First-principles data

## In3GaAs2NSb (space group Cm)
GGA-PBEsol results
electronic DOS in a window of about ±0.4 eV centered on the Fermi energy: 0.208 states/eV per atom